First-principles data

crystal & space group & method & mean distance between the niobium site and the 12 closest atoms [Å] \\
\hline
W2Nb2Si3Ge & Pm & r2SCAN & 2.882 \\